Calculated properties

HSE06 gives the neutral point defect Vac(Y) (next to 5 Ga and 3 Zn) in Y₃ZnGa₂ (P-3m1) (36-site supercell, all Δμ = 0 relative to the elemental phases) (remark: doubtful: it includes the strain energy of another functional's geometry) a defect formation energy of 2.06 eV.
MACE-MPA-0 (machine-learned potential) gives a neutral Ta-on-Bi antisite in Ba2BiTaO6 (R-3) (40-atom cell, from the pure elements) a defect formation energy of -2.77 eV.
HSE06 gives a neutral Al-on-Ga antisite (site 2 of 3) in In3Ga3AlAs7 (P1) (28-atom cell, from the pure elements) a defect formation energy of -0.34 eV.
r2SCAN-L predicts that a neutral Te vacancy (next to 3 Sb) in ScSbSeTe2 (C2/m) (30-atom cell, from the pure elements) (remark: doubtful: it includes the strain energy of another functional's geometry) has a defect formation energy of 1.22 eV.
r2SCAN+SOC gives the neutral point defect In(Y) (site 2 of 2) in Y₂Sc₄InN₇ (Imm2) (28-site supercell, all Δμ = 0 relative to the elemental phases) (remark: doubtful: it includes the strain energy of another functional's geometry) a defect formation energy of 3.90 eV.
PET-OMAD-S (machine-learned potential) gives a neutral Hf vacancy (4-fold site) in Hf5Sb3 (Fmmm) (32-atom cell, Hf-rich) a defect formation energy of 1.11 eV.
HSE06 predicts that the neutral point defect Vac(La) in La₂Rh₃Co₂B₄ (Fmmm) (33-site supercell, all Δμ = 0 relative to the elemental phases) (remark: doubtful: it includes the strain energy of another functional's geometry) has a defect formation energy of 2.94 eV.
r2SCAN+rVV10 predicts that the neutral point defect Vac(Br) (site 2 of 2) in Sc₇NiBr₁₂ (R-3) (40-site supercell, all Δμ = 0 relative to the elemental phases) (remark: doubtful: it includes the strain energy of another functional's geometry) has a defect formation energy of 4.20 eV.
MACE-MPA-0 (machine-learned potential) predicts that the neutral point defect Vac(O) (6-fold site) in a sheet of H₂Cd₂O₃ (28-site supercell, all Δμ = 0 relative to the elemental phases) has a defect formation energy of 2.94 eV.
HSE06 gives a neutral F vacancy in YBiO2F2 (P-4m2) (24-atom cell, from the pure elements) a defect formation energy of 5.22 eV.
HSE06 gives the neutral point defect Ge(Si) in ordered Ta₂CSi₀.₅Ge₀.₅ (P-6m2) (32-site supercell, all Δμ = 0 relative to the elemental phases) (remark: doubtful: it includes the strain energy of another functional's geometry) a defect formation energy of 0.15 eV.
HSE06 predicts that the neutral point defect Clᵢ in CsPbBiCl₆ (P312) (27-site supercell, all Δμ = 0 relative to the elemental phases) (remark: doubtful: it includes the strain energy of another functional's geometry) has a defect formation energy of 0.69 eV.
r²SCAN predicts that the neutral point defect Nb(Ta) (site 2 of 2) in ordered Ta₀.₃₇₅Nb₀.₆₂₅P (P1) (32-site supercell, all Δμ = 0 relative to the elemental phases) has a defect formation energy of -0.16 eV.
PET-OMat-S (machine-learned potential) predicts that the neutral point defect Vac(Ga) in ordered In₀.₂₅Ga₀.₂₅Al₀.₅P (R3m) (32-site supercell, all Δμ = 0 relative to the elemental phases) has a defect formation energy of 4.21 eV.
optB88-vdW gives the neutral point defect Vac(La) (site 2 of 2) in La₃Rh₉B₂Ge (P-3m1) (30-site supercell, all Δμ = 0 relative to the elemental phases) (remark: doubtful: it includes the strain energy of another functional's geometry) a defect formation energy of 6.44 eV.
r²SCAN gives a neutral Sr interstitial in SrLaPSe (R3m) (28-atom cell, from the pure elements) (remark: doubtful) a defect formation energy of 3.04 eV.